Compound  Symmetry  System  Method  Workfunction [eV]
(0 0 1)-oriented tetragonal OsHf₃ surface  I4̄2m, #121  -  r2SCAN  3.5
BaCu2Sn2  C2/m  (40-1) surface  r2SCAN+rVV10  3.3
(1 1 0)-oriented triclinic Fe₁₃Ge₂ surface  P1̄, #2  -  r2SCAN  4.1
(112̄6)-oriented rhombohedral Co₉Zr₂Hf surface  R3̄m, #166  -  r2SCAN  4.2
(1 0 0)-oriented monoclinic Al₂Zn₄Sr₃ surface  C2/m, #12  -  PBEsol  2.7
(0 2 1)-oriented orthorhombic In₅Zn₃Ba₂ surface  Ibam, #72  -  r2SCAN  3.5
(2 1 0)-oriented B2 WTa surface  -  -  r2SCAN  4.2
(1 1 2)-oriented tetragonal Au₃Ca₅ surface  I4/mcm, #140  -  r2SCAN+rVV10  2.8